Crystal	Space group	Case	Method	Remark	Result
ordered In₀.₇₅Al₀.₂₅As	P4̄3m	Cl-on-As substitution, alloy with ordered site occupancies	HSE06	-	distance from the Cl atom to its nearest neighbour, Al (charge +2) 2.40 Å; displacement of the Cl atom from the lattice site (charge +2) 0.19 Å; distance from the Cl atom to its nearest neighbour, Al (charge 0) 2.23 Å; displacement of the Cl atom from the lattice site (charge 0) 1.06 Å
alpha-Al2O3	R-3c	Cl on O's site	DD-RSH-CAM	-	distance from the Cl atom to its nearest neighbour, Al (charge +1) 2.13 Å; displacement of the Cl atom from the lattice site (charge +1) 0.15 Å; distance from the Cl atom to its nearest neighbour, Al (charge -1) 2.14 Å; displacement of the Cl atom from the lattice site (charge -1) 0.15 Å
ordered Ga₀.₁₂₅Al₀.₈₇₅N	Cm	Cl-on-N substitution, at the 4b lattice site of an ordered alloy, surrounded by 3 aluminum and 1 gallium atoms averaging 1.90 Å from the site	DD-RSH-CAM	-	distance from the Cl atom to its nearest neighbour, Al (charge +2) 2.27 Å; displacement of the Cl atom from the lattice site (charge +2) 0.07 Å; distance from the Cl atom to its nearest neighbour, Al (charge +1) 2.26 Å; displacement of the Cl atom from the lattice site (charge +1) 0.10 Å; distance from the Cl atom to its nearest neighbour, Al (charge 0) 2.25 Å; displacement of the Cl atom from the lattice site (charge 0) 0.13 Å
YAl₃N₄	Cm	Cl-on-N substitution, atomically ordered alloy, substitution at the 2a Wyckoff site, 4 neighbouring Al atoms, average site–Al distance 2.02 Å	DD-RSH-CAM	-	distance from the Cl atom to its nearest neighbour, Al (charge +2) 2.41 Å; displacement of the Cl atom from the lattice site (charge +2) 0.03 Å; distance from the Cl atom to its nearest neighbour, Al (charge 0) 2.34 Å; displacement of the Cl atom from the lattice site (charge 0) 0.90 Å
AlSb	F-43m	Cl on Sb's site	HSE06	-	distance from the Cl atom to its nearest neighbour, Al (charge +2) 2.42 Å; displacement of the Cl atom from the lattice site (charge +2) 0.42 Å; distance from the Cl atom to its nearest neighbour, Al (charge 0) 2.39 Å; displacement of the Cl atom from the lattice site (charge 0) 1.10 Å; distance from the Cl atom to its nearest neighbour, Al (charge -2) 2.18 Å; displacement of the Cl atom from the lattice site (charge -2) 1.49 Å
Al₇BN₈	Cm	Cl-on-N substitution, ordered alloy, lattice site 2a, coordination shell B ×1, Al ×3 at avg. 1.83 Å	HSE06	this charge state isn't settled	distance from the Cl atom to its nearest neighbour, Al (charge +2) 2.23 Å; displacement of the Cl atom from the lattice site (charge +2) 0.18 Å; distance from the Cl atom to its nearest neighbour, Al (charge 0) 2.22 Å; displacement of the Cl atom from the lattice site (charge 0) 0.05 Å; distance from the Cl atom to its nearest neighbour, B (charge -2) 1.78 Å; displacement of the Cl atom from the lattice site (charge -2) 1.65 Å
ordered Sc₀.₁₂₅Al₀.₈₇₅N	Cm	Cl-on-N substitution, atomically ordered alloy, substitution at the 2a Wyckoff site, 4 neighbouring Al atoms, average site–Al distance 1.94 Å	r2SCAN	-	distance from the Cl atom to its nearest neighbour, Al (charge +2) 2.32 Å; displacement of the Cl atom from the lattice site (charge +2) 0.07 Å; distance from the Cl atom to its nearest neighbour, Al (charge +1) 2.33 Å; displacement of the Cl atom from the lattice site (charge +1) 0.06 Å; distance from the Cl atom to its nearest neighbour, Al (charge 0) 2.20 Å; displacement of the Cl atom from the lattice site (charge 0) 0.72 Å
wurtzite AlN	P63mc	Cl on N's site	r2SCAN	this charge state isn't settled	distance from the Cl atom to its nearest neighbour, Al (charge -1) 2.13 Å; displacement of the Cl atom from the lattice site (charge -1) 0.74 Å